near-interface O vacancy with 2 N substituted for 2 O beside it, for amorphous HfO2 on amorphous In3GaZn2O8, z = 0.1 Å into amorphous HfO2, with z = 0 at interface 1 by TASK (remark: one site in one model; a metastable level in HSE06; the glass itself may hold the carrier; involves a charge at which two N have bonded as N2 or its anion; the defect moves or rebonds away from this site; an unsure charge correction; the same calculation in HSE06 missed its lab check) → transition level above valence band of amorphous In3GaZn2O8 (+5/+4) 0.98 eV
single oxygen vacancy with an added NH unit near the amorphous Al2O3/amorphous In3GaZn2O8 heterointerface, z = 0.4 Å into amorphous In3GaZn2O8, with z = 0 at interface 1 by r²SCAN (remark: one site in one model; the glass itself may hold the carrier; the passivant doesn't stay bonded at the defect; includes a wider rearrangement of the stack; an unsure charge correction; the same calculation in HSE06 missed its lab check) → transition level above valence band of amorphous In3GaZn2O8 (+6/+3) 0.37 eV